Calculated properties

[r2SCAN+rVV10] O4Sb2Sr (C2/m): elastic stiffness C44 = 28.6 GPa, elastic stiffness C55 = 5.9 GPa, elastic stiffness C66 = 11.5 GPa, elastic stiffness C15 = 4.0 GPa, elastic stiffness C25 = -1.7 GPa, elastic stiffness C35 = 0.7 GPa
[r2SCAN meta-GGA] BEu2IN2 (P21/m): elastic stiffness C11 = 57.9 GPa, elastic stiffness C12 = 34.0 GPa, elastic stiffness C13 = 25.9 GPa, elastic stiffness C22 = 77.5 GPa, elastic stiffness C23 = 18.6 GPa, elastic stiffness C33 = 58.4 GPa
[r2SCAN+U] GeO5SrV (C2/c): elastic stiffness C46 = 19.1 GPa
[r2SCAN+U] Ca2YWO6 (P21/c): elastic stiffness C11 = 236 GPa, elastic stiffness C12 = 127 GPa, elastic stiffness C13 = 85.8 GPa, elastic stiffness C22 = 261 GPa, elastic stiffness C23 = 91.6 GPa, elastic stiffness C33 = 246 GPa
[r2SCAN meta-GGA] H9Ir2Rb3 (P63/mmc): elastic stiffness C11 = 33.1 GPa, elastic stiffness C12 = 14.7 GPa, elastic stiffness C13 = 9.3 GPa, elastic stiffness C33 = 39.8 GPa, elastic stiffness C44 = 7.0 GPa
[r2SCAN meta-GGA] MgMnGe (P4/nmm): elastic stiffness C11 = 132 GPa, elastic stiffness C12 = 25.7 GPa, elastic stiffness C13 = 37.7 GPa, elastic stiffness C33 = 144 GPa, elastic stiffness C44 = 46.7 GPa, elastic stiffness C66 = 35.7 GPa
[r2SCAN meta-GGA] Ca3NiZn3 (C2/m): elastic stiffness C46 = 2.7 GPa
[r2SCAN meta-GGA] Ga5La2Ni4 (Fmmm): elastic stiffness C44 = 70.2 GPa, elastic stiffness C55 = 61.3 GPa, elastic stiffness C66 = 49.2 GPa
[r2SCAN+rVV10] K2Sb4S7 (C2/c): elastic stiffness C44 = 12.6 GPa, elastic stiffness C55 = 17.4 GPa, elastic stiffness C66 = 9.6 GPa, elastic stiffness C15 = -9.7 GPa, elastic stiffness C25 = -0.2 GPa, elastic stiffness C35 = -3.2 GPa
[r2SCAN meta-GGA] CaIn4La2Sr (R-3m): elastic stiffness C11 = 84.3 GPa, elastic stiffness C12 = 26.8 GPa, elastic stiffness C13 = 18.1 GPa, elastic stiffness C33 = 90.0 GPa, elastic stiffness C44 = 19.2 GPa, elastic stiffness C14 = -13.1 GPa
[r2SCAN+rVV10] CsLi2Br3 (Immm): elastic stiffness C11 = 30.8 GPa, elastic stiffness C12 = 22.0 GPa, elastic stiffness C13 = 17.8 GPa, elastic stiffness C22 = 34.7 GPa, elastic stiffness C23 = 6.8 GPa, elastic stiffness C33 = 35.1 GPa
[r2SCAN meta-GGA] Er3Pt (Pnma): elastic stiffness C44 = -0.1 GPa, elastic stiffness C55 = 27.9 GPa, elastic stiffness C66 = 30.3 GPa
[r2SCAN+rVV10] AsNbO4 (P-1): elastic stiffness C44 = 20.3 GPa, elastic stiffness C55 = 13.1 GPa, elastic stiffness C66 = 74.6 GPa, elastic stiffness C14 = 4.2 GPa, elastic stiffness C15 = -1.2 GPa, elastic stiffness C16 = 17.6 GPa
[r2SCAN+U] Sr3LaTi2O8 (P1): elastic stiffness C45 = -0.2 GPa, elastic stiffness C46 = -6.1 GPa, elastic stiffness C56 = 9.2 GPa
[r2SCAN meta-GGA] LaMo2O9Sb (C2/c): elastic stiffness C11 = 101 GPa, elastic stiffness C12 = 31.9 GPa, elastic stiffness C13 = 26.3 GPa, elastic stiffness C22 = 54.4 GPa, elastic stiffness C23 = 30.9 GPa, elastic stiffness C33 = 58.8 GPa
[r2SCAN+rVV10] YAuTe2 (Amm2): elastic stiffness C11 = 134 GPa, elastic stiffness C12 = 65.9 GPa, elastic stiffness C13 = 33.7 GPa, elastic stiffness C22 = 144 GPa, elastic stiffness C23 = 36.7 GPa, elastic stiffness C33 = 68.0 GPa
[r2SCAN meta-GGA] Ca13Pd2 (P-1): elastic stiffness C44 = 12.9 GPa, elastic stiffness C55 = 10.7 GPa, elastic stiffness C66 = 10.0 GPa, elastic stiffness C14 = 1.4 GPa, elastic stiffness C15 = -1.8 GPa, elastic stiffness C16 = 2.4 GPa
[r2SCAN meta-GGA] BaLaN7Si4 (P63mc): elastic stiffness C11 = 264 GPa, elastic stiffness C12 = 120 GPa, elastic stiffness C13 = 105 GPa, elastic stiffness C33 = 300 GPa, elastic stiffness C44 = 92.0 GPa
[r2SCAN meta-GGA] C3Ta2Ti (Immm): elastic stiffness C44 = 203 GPa, elastic stiffness C55 = 270 GPa, elastic stiffness C66 = 205 GPa
[r2SCAN+U] TaV2MoO6 (R3): elastic stiffness C11 = 261 GPa, elastic stiffness C12 = 118 GPa, elastic stiffness C13 = 158 GPa, elastic stiffness C33 = 282 GPa, elastic stiffness C44 = 118 GPa, elastic stiffness C14 = -21.2 GPa
[r2SCAN meta-GGA] Ta2MoZn (P4/mmm): elastic stiffness C11 = 343 GPa, elastic stiffness C12 = 141 GPa, elastic stiffness C13 = 141 GPa, elastic stiffness C33 = 281 GPa, elastic stiffness C44 = 99.5 GPa, elastic stiffness C66 = 107 GPa
[r2SCAN+U] FeMg14MnO16 (Pmmm): elastic stiffness C11 = 297 GPa, elastic stiffness C12 = 100 GPa, elastic stiffness C13 = 97.0 GPa, elastic stiffness C22 = 305 GPa, elastic stiffness C23 = 100 GPa, elastic stiffness C33 = 297 GPa
[r2SCAN meta-GGA] CaLaO6SbSr (P-1): elastic stiffness C24 = 6.6 GPa, elastic stiffness C25 = 16.8 GPa, elastic stiffness C26 = 6.1 GPa, elastic stiffness C34 = 8.0 GPa, elastic stiffness C35 = -14.4 GPa, elastic stiffness C36 = 1.3 GPa
[r2SCAN meta-GGA] Pd5Zn3 (Cmmm): elastic stiffness C11 = 180 GPa, elastic stiffness C12 = 153 GPa, elastic stiffness C13 = 154 GPa, elastic stiffness C22 = 223 GPa, elastic stiffness C23 = 109 GPa, elastic stiffness C33 = 233 GPa
[r2SCAN meta-GGA] DyH3 (P-3c1): elastic stiffness C11 = 198 GPa, elastic stiffness C12 = 56.2 GPa, elastic stiffness C13 = 20.0 GPa, elastic stiffness C33 = 182 GPa, elastic stiffness C44 = 40.9 GPa, elastic stiffness C14 = -1.5 GPa
[r2SCAN meta-GGA] Dy5NiPb3 (P63/mcm): elastic stiffness C11 = 129 GPa, elastic stiffness C12 = 48.9 GPa, elastic stiffness C13 = 38.0 GPa, elastic stiffness C33 = 86.7 GPa, elastic stiffness C44 = 34.9 GPa
[r2SCAN+rVV10] C13H16F3NO (P-1): elastic stiffness C44 = 5.6 GPa, elastic stiffness C55 = 4.1 GPa, elastic stiffness C66 = 3.0 GPa, elastic stiffness C14 = -0.9 GPa, elastic stiffness C15 = -0.5 GPa, elastic stiffness C16 = -0.4 GPa
[r2SCAN meta-GGA] C3Mo2Ti2 (C2/m): elastic stiffness C44 = 150 GPa, elastic stiffness C55 = 144 GPa, elastic stiffness C66 = 176 GPa, elastic stiffness C15 = 42.2 GPa, elastic stiffness C25 = 2.7 GPa, elastic stiffness C35 = 65.4 GPa
[r2SCAN+rVV10] C10H10ClNO (P21): elastic stiffness C11 = 14.8 GPa, elastic stiffness C12 = 10.9 GPa, elastic stiffness C13 = 15.0 GPa, elastic stiffness C22 = 19.1 GPa, elastic stiffness C23 = 11.4 GPa, elastic stiffness C33 = 18.1 GPa
[r2SCAN+rVV10] PtSb2Sr (P21/m): elastic stiffness C46 = -0.6 GPa
[r2SCAN meta-GGA] Ga2Hf2Ta (P4/mbm): elastic stiffness C11 = 277 GPa, elastic stiffness C12 = 76.4 GPa, elastic stiffness C13 = 104 GPa, elastic stiffness C33 = 210 GPa, elastic stiffness C44 = 123 GPa, elastic stiffness C66 = 97.6 GPa
[r2SCAN meta-GGA] Au5LaS4 (P-1): elastic stiffness C24 = -7.8 GPa, elastic stiffness C25 = 8.6 GPa, elastic stiffness C26 = -15.2 GPa, elastic stiffness C34 = -0.6 GPa, elastic stiffness C35 = 6.4 GPa, elastic stiffness C36 = -3.3 GPa